First-principles data

| formula | symmetry | theory | result |
|---|---|---|---|
| LiPd$_2$O$_4$ | Imma | r2SCAN shifted to the HSE06 gap | calculated onset above band gap 0.31 eV; onset of direct absorption at 10 per μm 2.55 eV; direct absorption at 589 nm 0.00 per μm; efficiency of an ideal solar cell 0.5 μm thick by direct absorption 13.3 % |
| In2GaNpCl6 | R3 | r2SCAN+rVV10 | volume 30 Å³ per atom |